With r2SCAN-D4/SMD//B3LYP-D4, we obtain for the W–O bond-breaking step in the wet etching of WO3 (modeled by the WO2(OH)-OWO2OH cluster) by aqueous HO2⁻ with retention of the etchant's O–O bond (3 additional explicit water molecules, 1 M etchant, pathway in which the metal first binds the incoming group) (remark: this method missed its lab check; the vibrations don't confirm a saddle; includes the metal's uptake of water; the metal may hold too few waters; forms with a further bridge, which can be much lower, were left out) a Gibbs energy of activation Δ‡G for TS1 measured from the isolated reactants (formation of the W-O bond, 25 °C) of -82.5 kJ/mol.

Calculations on bis(tert-butylimido)bis(dimethylamido)molybdenum adsorbed on a full inhibitor layer of bis(dimethylamino)dimethylsilane (bound by SiMe2(NMe2)2 → SiC4H12N* + C2H6N*; 1.1 per nm²), less one molecule per cell, on bare (100) face of TiN (1.78 nm² surface unit cell) with r2SCAN+rVV10 (remark: not checked against measurements) yield a non-dissociative adsorption energy (negative if bound) of -3.60 eV.

Calculations on Ta(NMe2)5 adsorbed on bare β-Ga2O3(010) (coverage 0.73 per nm², reacted: split into TaC8H24N4 (on Ga and O) and C2H6N (on Ga), 1 Ta-N bond opened) with ωB97M-V//r2SCAN+rVV10 (remark: not checked against measurements; the surface is metastable, as it has a lower form; other products may be lower) yield an adsorption energy of the reacted state relative to the gas-phase molecule (negative if exothermic) of -5.86 eV.

With ωB97M-V//r2SCAN+rVV10, we obtain for the reaction O-H* + SiMe3Cl → O-SiMe2Cl* + CH4 (first ligand exchange) on amorphous SiO2 with an areal OH density of 4.1 groups/nm² (surface cell area 1.45 nm²) (remark: not checked against measurements; one patch of a glass that a learned potential made) an adsorption energy of the reactant before it reacts (negative values mean binding) of -0.87 eV, an energy of the separated products relative to the separated reactants of -1.73 eV, a reaction energy ΔE, separated reactants → adsorbed products (before desorption) of -1.93 eV and a product desorption energy of 0.20 eV.

Calculations on a Si atom (bonded to H and 3 N) of intact adsorbed SiH(NMe2)3 on bare Si(100), with buckled dimers (p(2×2)) (coverage 0.85 per nm²) with PBEsol ΔSCF on r2SCAN+rVV10 geometries (remark: not checked against measurements; at best metastable, as a reacted form is lower) yield a core-level Si 2p3/2 binding-energy shift (relative to Si bonded to H and 3 N in gaseous SiH(NMe2)3) of 1.70 eV.

With r2SCAN+rVV10, we obtain for perovskite SrTiO3:La,Al (1 La_Sr + 1 Al_Ti per 4 f.u.) (lowest-energy configuration found, (110) film under 0% biaxial strain, space group P1) (remark: not checked against measurements; for one orientation of the dopants; its symmetry isn't settled) an energy cost of straining the stress-free cell of 2.1 meV per formula unit and an average biaxial stress (+ tensile, − compressive) of -0.8 GPa.

Calculations on gaseous MoCl5(NMe3) (name: pentachloro(trimethylamine)molybdenum) with ωB97M-V//ωB97X-D3(BJ) (remark: not checked against measurements) yield a first adiabatic ionization energy (cation fragmented but still loosely held together) of 8.18 eV and an EA_v of 3.79 eV.

With B3LYP-D4/C-PCM, we obtain for the reaction of H3PO4 with Si(GeH3)(OH)2–GeH3 (model compound for SiGe) that cleaves the Si–Ge linkage in aqueous solution (associative pathway, 3 additional explicit waters, etchant concentration 1 mol/L) (remark: this method missed its lab check; ωB97M-V's barriers for Ge and SiGe are far above those from measured etch rates) a free-energy increase ΔG at 25 °C between the two states identified by ωB97M-V as setting the barrier of 77.8 kJ/mol.

Calculations on the gas-phase reaction SnCl3(NHtBu) → SnCl3(NH2) + Me2C=CH2 with PBE0-D3(BJ) (remark: not checked against measurements) yield a ΔH_rxn at 298 K of 77.8 kJ/mol and a reaction entropy ΔSr (298 K, 1 bar) of 194 J/(mol K).

Calculations on an O atom (bonded to 1 In and 3 Zn; 3.37 Å from the defect) at an O vacancy (charge +2; the missing O was bonded to 3 In and 1 Zn; nearest metals In at 2.0 Å, In at 2.2 Å, In at 2.6 Å, Zn at 2.8 Å and Zn at 2.9 Å) in amorphous In-Zn oxide (In:Zn = 1:3) with DFT (r2SCAN) (remark: such values missed their lab check; a learned potential made the glass; includes a lasting rearrangement of the glass; the sign means little, as η is near 1) yield a nuclear quadrupole coupling constant C_Q of ¹⁷O of -3.89 MHz and an asymmetry parameter of the nuclear quadrupole interaction of 0.96.

With scalar-relativistic r2SCAN, we obtain for the Mg + Mn system (two neutral atoms in free space) (most stable electronic state found) an E(next) − E(lowest) for the electron configurations found at R = 0.15 Å of 0.19 eV, an E(next) − E(lowest) for the electron configurations found at R = 0.2 Å of 0.98 eV, an E(next) − E(lowest) for the electron configurations found at R = 0.3 Å of 0.89 eV, an E(next) − E(lowest) for the electron configurations found at R = 0.35 Å of 0.64 eV, an E(next) − E(lowest) for the electron configurations found at R = 0.6 Å of 0.98 eV and an E(next) − E(lowest) for the electron configurations found at R = 0.8 Å of 0.79 eV.

With r2SCAN+rVV10, we obtain for one Cu atom on free-standing monolayer 1H-MoS2 with two S vacancies, one in each face and as close as they can be, at 4% biaxial tension (where it lands, in a periodic sheet of 79 atoms) a HOMO energy relative to the vacuum level on the atom's side of -5.53 eV and a LUMO energy relative to the vacuum level on the atom's side of -5.05 eV.